r²SCAN+D3(BJ) run on H2VO3 (C2/c, no. 15), spins alternating (001) planes finished: density = 3.398 g/cm³ [experiment: H2VO3 (duttonite, C2/c): density 3.24 g/cm³ (calculated from X-ray cell)]
DFT-r2SCAN run on Al2Cd3S5Se (R3, no. 146) finished: atomic volume = 24.9 Å³ per atom
DFT-HSE06 run on InGaSb2 (P3m1) finished: formation enthalpy = -0.20 eV atom⁻¹
DFT-r2SCAN run on trimanganese silicide (Fm-3m, no. 225), -0.5% biaxial strain in the (001) plane finished: net magnetization = 1.76 μB/atom
DFT (LDA) run on diindium monoxide (P-3m1, no. 164) (remark: doubtful: it includes the strain energy of another functional's geometry) finished: formation enthalpy = -0.78 eV atom⁻¹
DFT-PBEsol run on T′-lanthanum copper oxide, +0.8% biaxial strain in the (100) plane finished: calculated band gap = 0.00 eV
DFT-PBEsol run on InZnY2 (Imm2, no. 44) finished: D(E) averaged from about 0.2 eV below to about 0.2 eV above EF = 0.832 states/eV per atom, average electron speed at the Fermi level = 2.831 10⁵ m/s, energy relative to the P4/mmm phase = 98.25 meV per atom
DFT-r2SCAN run on GaIn2P2As (Immm, no. 71) finished: distance from indium to the furthest atom in its first coordination sphere = 2.811 Å
DD-r²SCANH run on α-tetrathiafulvalene (C6H4S4) (P2_1/c, no. 14) finished: calculated band gap = 3.10 eV
r²SCAN+D3(BJ) run on PbZnTe2 (R3m), -1% biaxial strain in the (0001) plane finished: calculated direct gap Eg,dir = 1.154 eV
rigid-ion Morse (force field) run on ordered Si0.5Ge0.5O2 (I-4, no. 82) (remark: doubtful) finished: bulk modulus = 123 GPa
GAM run on strontium silicofluoride (R-3, no. 148) finished: conduction-band effective mass = 0.57 m0
PBEsol+DMFT run on CrSrO2 (P4/mmm, no. 123) finished: largest long-lived d-shell local moment in the paramagnetic state = 3.818 Bohr magnetons, largest instantaneous d-electron local moment = 3.892 Bohr magnetons
PET-MAD-S 1.6 (machine-learned potential) run on Zn4Mg2SSe5 (Cm, no. 8) (remark: without LO-TO splitting) finished: top zone-centre optical mode = 349 cm^-1
DFT-r2SCAN run on CdAgSbS4 (I-4, no. 82), on the lattice of AgCdPS4 finished: elastic Debye temperature θD = 157.1 K
DFT (LDA) run on NiHfSr2O6 (P4/mmm, no. 123) finished: spin polarization around the Fermi energy = -18.43 %, maximum local spin moment = 0.126 Bohr magnetons
DFT-PBEsol run on ordered Mg0.5Cd0.5Se (P-4m2, no. 115) finished: elastic stiffness c13 = 44.32 GPa, elastic stiffness c33 = 59.29 GPa, elastic stiffness c44 = 22.26 GPa, Hill-averaged Poisson ratio = 0.363, longitudinal sound velocity vl (polycrystalline) = 3.948 km/s, aggregate shear-wave velocity VS = 1.832 km/s
DFT-PBEsol run on ZrHfSiO6 (P3m1, no. 156) finished: formation enthalpy = -2.93 eV atom⁻¹
DFT-PBEsol run on AlNi2PtSc4 (R-3m, no. 166) finished: D(E) averaged from about 0.2 eV below to about 0.2 eV above EF = 0.697 states/eV per atom
DFT-PBEsol run on Al2Ga3N4Sb (Cm, no. 8) finished: D(E) averaged from about 0.2 eV below to about 0.2 eV above EF = 0.157 states/eV per atom
DFT-r2SCAN run on SnPt2U2 (P4/mbm, no. 127), +4.5% shear strain between [100] and [001] finished: D(E) averaged from about 0.2 eV below to about 0.2 eV above EF = 1.029 states/eV per atom, spin polarization around the Fermi energy = 47.10 %, maximum local spin moment = 2.324 Bohr magnetons
DFT (LDA) run on CuMo (Pnma, no. 62) finished: D(E) averaged from about 0.4 eV below to about 0.4 eV above EF = 0.692 states/eV per atom
DFT-PBEsol run on ZrAg2Ba2Se4S (Cm, no. 8) finished: formation enthalpy = -1.29 eV atom⁻¹
DFT-PBEsol run on TaCr3Cu2S8 (R-3m, no. 166), spins parallel finished: net magnetization = 0.59 μB/atom
DFT-r2SCAN run on NiSrBr6 (R-3, no. 148) finished: atomic volume = 29.2 Å³ per atom
LAK run on AuPd2Nb (R-3m, no. 166), on the lattice of VPd2Au finished: D(E) averaged from about 0.2 eV below to about 0.2 eV above EF = 0.634 states/eV per atom, average electron speed at the Fermi level = 5.997 10⁵ m/s
DFT-PBEsol run on Cr2Ti2C3N (R-3m, no. 166) (remark: without LO-TO splitting) finished: top zone-centre optical mode = 715 cm^-1
r²SCAN-L run on Ni2Ir7 (P-31m, no. 162) finished: D(E) averaged from about 0.2 eV below to about 0.2 eV above EF = 1.252 states/eV per atom
DFT-HSE06 run on CuSbAs2 (I-42d) finished: D(E) averaged from about 0.2 eV below to about 0.2 eV above EF = 0.021 states/eV per atom
DFT-r2SCAN run on AlCo2Mn (P4_2/mmc, no. 131) finished: spin polarization around the Fermi energy = 33.83 %, maximum local spin moment = 3.114 Bohr magnetons, configurational energy (Fm-3m ordering taken as zero) = 45.31 meV per atom
PET-OMat-S (machine-learned potential) run on tellurium disulfide (P6_3/mmc, no. 194) (remark: doubtful: it includes the strain energy of another functional's geometry) finished: formation enthalpy = 0.32 eV atom⁻¹
DFT-HSE06 run on barium monoselenide (P6_3/mmc, no. 194) finished: density = 4.986 g/cm³, avg. NN distance rNN = 3.307 Å, a-axis length = 4.552 Å, lattice parameter c = 8.028 Å, ⟨dNN⟩ (Se site, 6-fold coordination) = 3.307 Å [experiment: BaSe (cubic, Fm-3m): density 5.02 g/cm³ (298 K)]